DFT results

| compound | space group | system | functional | lowest zone-center optical phonon frequency (negative if imaginary) [cm^-1] |
|---|---|---|---|---|
| AlSc5N6 | C2/m, #12 | - | PET-MAD-S 1.6 (machine-learned potential) | 183.5 |
| AlTlPAs | P3m1, #156 | with the lattice vectors of InAlPAs | RPBE | 47.17 |